| Crystal | Symmetry | Case | Theory | Remark | E$_{vac}$ − E$_{CBM}$ [eV] |
|---|---|---|---|---|---|
| Ag$_{2}$ZrCl$_{6}$(0001) surface | R$\bar{3}$ | 17.5 Å thick layer | TASK | - | 4.0 |
| BeZnS$_{2}$(100) surface | Pna2$_{1}$ | 9.3 Å thick layer | r²SCAN | - | 2.7 |
| Sr2LuBiO6 | P21/c | (010) surface, 11.9 Å film | HSE06 | - | 4.0 |
| Hf$_{4}$S$_{5}$SeTe$_{2}$ | Pm | two-dimensional crystal, 2-layer slab | SCAN+rVV10 | doubtful | 4.9 |